Computed values

dolomite-type MgSn(BO3)2; HSE06; computed smallest valence-to-conduction band separation at the same k-point: 5.99 eV
Bi1 Hf16 O48 Rh1 Ti6 (space group Cmmm, no. 65); r2SCANh; computed energy gap: 1.9 eV
Bi12 O20 Ru1 (space group R3, no. 146), gap: HSE06, wavelength: 589, thickness: 500; r2SCAN with independent particles and HSE06's gap, where absorption reaches 1 per μm; optical absorption edge taken at α = 1 μm⁻¹: 2.37 eV
Zr4BN (space group Imma); r2SCAN; bulk modulus B: 125 GPa
CuGeO3 (space group C2/m); r2SCAN+U+rVV10; bulk modulus B: 79 GPa; vs expt.: CuGeO3 (orthorhombic, Pmma): bulk modulus 39.5 GPa (hydrostatic pressure medium, high-pressure X-ray diffraction)
Al4 As9 Ga2 In3 (space group Imm2, no. 44); HSE06; computed smallest valence-to-conduction band separation at the same k-point: 1.54 eV; bandgap calculated with spin–orbit coupling (SOC): 1.45 eV
Be1 O4 Zn3 (space group I-42m, no. 121); r2SCAN; density: 5.40 g/cm3; decomposition energy ΔE_d (compound minus competing phases): 39 meV per atom; E_coh per atom: 4.35 eV per atom
Al1 Ra1 Sb1 Te2 Zn1 (space group P222_1, no. 17); r2SCAN+D4; atomic volume: 32 Å^3/atom
CsHf2Te3Se (space group P21/m); r2SCAN+rVV10; atomic volume: 35 Å^3/atom
Bi1 Li1 Mo1 O6 Sr1 (space group P2_1/m, no. 11); r2SCAN; E_form: -2.3 eV per atom
Nb4 S4 Si1 (space group I4/mcm, no. 140), (210) face; PBEsol; surface energy γ: 0.0 J/m²
Fe1 Hf1 Sb1 (space group F-43m, no. 216); r2SCAN; density: 10.33 g/cm3; decomposition energy ΔE_d (compound minus competing phases): 79 meV per atom; E_coh per atom: 4.88 eV per atom; N(E_F): 0.39 per eV per atom
Na2Mo3Te4 (space group P-1), neutral Te vacancy; r2SCAN; ΔM_tot per vacancy: 0.00 μ_B
Br1 P1 Sn1 (space group I4_1/a, no. 88); r2SCAN+rVV10; total magnetic moment per atom: 0.0 μ_B/atom
Ir1 O6 Ti2 (space group P4_2/mnm, no. 136); r2SCAN; E_form: -2.5 eV per atom
VNiPt2 (space group I4/mmm); r2SCAN; bulk modulus B: 236 GPa
ZnRh2Se4 (space group Fd-3m); HSE06; computed energy gap: 1.3 eV
Ca2 I6 Li1 Rb1 (space group P-1, no. 2); r2SCAN+rVV10; total magnetic moment per atom: 0.0 μ_B/atom
Gd2 O7 Zr2 (space group Cc, no. 9); r2SCAN; E_form: -3.8 eV per atom
As1 Co1 Sc2 (space group Pmmn, no. 59); r2SCAN; density: 4.84 g/cm3; decomposition energy ΔE_d (compound minus competing phases): 113 meV per atom; E_coh per atom: 4.74 eV per atom; N(E_F): 0.34 per eV per atom
Fe1 Ir1 Mn1 Os1 (space group P2_1/m, no. 11); r2SCAN; maximum atomic magnetic moment μ_max: 3.35 μ_B; volume magnetization μ_0M: 0.01 T; absolute DOS spin polarization at E_F: 5 %
Ba4 Ga1 N3 O1 (space group Pbca, no. 61); r2SCAN; total magnetic moment per atom: 0.0 μ_B/atom
In3 K2 O6 Rb1 (space group P-3m1, no. 164); HSE06; computed energy gap: 3.7 eV
Ba2 Cu2 La2 O11 Ti2 (space group P4/mmm, no. 123); r2SCAN; maximum atomic magnetic moment μ_max: 0.50 μ_B; volume magnetization μ_0M: 0.00 T
C8 O15 Te1 (space group R3, no. 146); r2SCAN; density: 1.64 g/cm3; decomposition energy ΔE_d (compound minus competing phases): 85 meV per atom; E_coh per atom: 5.60 eV per atom
Nb2Ge (space group P-62m); r2SCAN (remark: the magnetic order is undecided); maximum atomic magnetic moment μ_max: 0.06 μ_B; volume magnetization μ_0M: 0.02 T; absolute DOS spin polarization at E_F: 3 %; FM stabilisation energy against the most favourable competing order: 0.0 meV per magnetic atom
Ag2 Ba3 O2 (space group Pnma, no. 62); HSE06; computed energy gap: 0.0 eV
Pt2 Re1 (space group Immm, no. 71), (110) face; r2SCAN; workfunction: 5.5 eV
Cd1 N2 Si1 (space group Pna2_1, no. 33), chlorine in an interstitial position (Cl_i); r2SCAN, against HSE06's band edges; donor CTL below the CB minimum: 0.75 eV; acceptor level above the VBM: 2.16 eV; ionisation energy of the defect's deepest level with respect to the closer band edge: 0.75 eV
O1-CoO2 (space group P-3m1); r2SCAN; density: 4.92 g/cm3; E_coh per atom: 4.47 eV per atom
Hg2 Mg1 S1 Se2 (space group Cmc2_1, no. 36); HSE06 with spin-orbit coupling where it matters, at 300 K; hole density-of-states effective mass (HSE06): 0.85 m0
Mg1 Ni1 O4 Si1 (space group P4_122, no. 91); r2SCAN+U; density: 4.45 g/cm3; decomposition energy ΔE_d (compound minus competing phases): 31 meV per atom